Formula, Space group, Functional, net magnetic moment μ [μB/atom]
Cs2NiP2, #63, r2SCAN+rVV10, 0.0